With r2SCAN, we obtain for amorphous Hf66Ta17Zr17 oxide (remark: a learned potential made the glass) a static dielectric constant of 20.2.
With r2SCAN+rVV10, we obtain for amorphous Si75Y25 oxynitride with 7% N (remark: a learned potential made the glass) a density of 3.200 g/cm³, a Young's modulus of 89.3 GPa, a mean coordination of the cations of 4.59, a mean bond length of 1.880 Å and a formation energy of -3.02 eV/atom.
With r2SCAN with HSE06's shift, we obtain for amorphous Hf95Al5 oxynitride with 14% N (remark: a learned potential made the glass) a theoretical Tauc gap of 4.33 eV and a refractive index at 633 nm of 2.206.
With r2SCAN with HSE06's shift, we obtain for Hf0.7Ba0.18Ti0.12Ox glass (remark: a learned potential made the glass) a theoretical Tauc gap of 4.58 eV and a refractive index at 633 nm of 2.025.
With r2SCAN, we obtain for Se0.72Ge0.2In0.08 glass (remark: a learned potential made the glass) a static dielectric constant of 9.85.
With r2SCAN with HSE06's shift, we obtain for amorphous Hf40La36Zr24 oxynitride with 50% N (remark: a learned potential made the glass) a theoretical Tauc gap of 3.06 eV and a refractive index at 633 nm of 2.483.
Calculations on Sb0.47Te0.4Se0.13 glass with r2SCAN with HSE06's shift (remark: a learned potential made the glass) yield a refractive index at 1550 nm of 5.109.
Calculations on Te0.33Se0.28Ge0.25As0.14 glass with r2SCAN (remark: a learned potential made the glass) yield a static dielectric constant of 15.8.
With r2SCAN with HSE06's shift, we obtain for Al0.57Zn0.19Na0.14Si0.1Ox glass (remark: a learned potential made the glass) a theoretical Tauc gap of 4.61 eV and a refractive index at 633 nm of 1.655.
With r2SCAN+rVV10, we obtain for amorphous Hf80Zr11Mg9 oxynitride with 35% N (remark: a learned potential made the glass) a density of 9.025 g/cm³, a Young's modulus of 154 GPa, a mean coordination of the cations of 5.91, a mean bond length of 2.122 Å and a formation energy of -2.92 eV/atom.
Calculations on HfSiZrOx glass (Hf:Si:Zr = 65:18:17) with r2SCAN with HSE06's shift (remark: a learned potential made the glass) yield a theoretical Tauc gap of 5.49 eV and a refractive index at 633 nm of 2.018.
Calculations on Te0.533As0.27Se0.117Ge0.08 glass with HSE06 (remark: a learned potential made the glass) yield a theoretical gap without tail states of 1.42 eV.
Calculations on silicon aluminum yttrium oxynitride glass (Si0.65Al0.29Y0.06O0.912N0.608) with a learned potential yield a density of 2.931 g/cm³, a number density of 81.59 atoms/nm³ and a mean coordination of the cations of 4.216.
With r2SCAN, we obtain for glassy B0.35Fe0.35Ni0.3 (remark: a learned potential made the glass) a density of 7.369 g/cm³, a mean coordination of 11.6, a mean bond length of 2.343 Å and a formation energy of -0.0704 eV/atom.
With r2SCAN with HSE06's shift, we obtain for alumina glass (remark: a learned potential made the glass) a theoretical Tauc gap of 5.48 eV and a refractive index at 633 nm of 1.670.
Calculations on Se0.51As0.26Ag0.23 glass with r2SCAN with HSE06's shift (remark: a learned potential made the glass) yield a refractive index at 1550 nm of 3.560.
With r2SCAN+rVV10, we obtain for zirconium hafnium lutetium oxynitride glass (Zr0.35Hf0.34Lu0.31O0.756N0.726) (remark: a learned potential made the glass) a density of 8.403 g/cm³, a Young's modulus of 149 GPa, a mean coordination of the cations of 5.76, a mean bond length of 2.185 Å and a formation energy of -2.71 eV/atom.
Calculations on amorphous In11Te89 with r2SCAN+rVV10 (remark: a learned potential made the glass) yield a density of 5.726 g/cm³, a Young's modulus of 19.6 GPa, a mean coordination of 2.62, a mean bond length of 2.866 Å and a formation energy of 0.00821 eV/atom.
With r2SCAN+rVV10, we obtain for zinc tin indium oxide glass (Sn/(Zn+Sn+In) = 0.37, In/(Zn+Sn+In) = 0.19) (remark: a learned potential made the glass) a density of 6.412 g/cm³, a Young's modulus of 117 GPa, a mean coordination of the cations of 5.20, a mean bond length of 2.061 Å and a formation energy of -1.70 eV/atom.
With r2SCAN, we obtain for silicon yttrium oxynitride glass (Si0.86Y0.14O1.761N0.112) (remark: a learned potential made the glass) a static dielectric constant of 5.47.
With r2SCAN with HSE06's shift, we obtain for Se0.48Ge0.35Te0.17 glass (remark: a learned potential made the glass; this method failed a lab check: Tauc gap, between like materials) a theoretical Tauc gap of 0.941 eV.
Calculations on Se0.3As0.27Ge0.25Te0.18 glass with r2SCAN with HSE06's shift (remark: a learned potential made the glass; this method failed a lab check: Tauc gap, between like materials) yield a theoretical Tauc gap of 0.961 eV.
With r2SCAN, we obtain for glassy Fe0.39Co0.36Zr0.16Mo0.09 (remark: a learned potential made the glass) a density of 8.104 g/cm³, a mean coordination of 12.5, a mean bond length of 2.686 Å and a formation energy of 0.0689 eV/atom.
Calculations on Sn0.49In0.29Al0.22Ox glass with r2SCAN+rVV10 (remark: a learned potential made the glass) yield a density of 6.100 g/cm³, a Young's modulus of 127 GPa, a mean coordination of the cations of 5.55, a mean bond length of 2.048 Å and a formation energy of -2.05 eV/atom.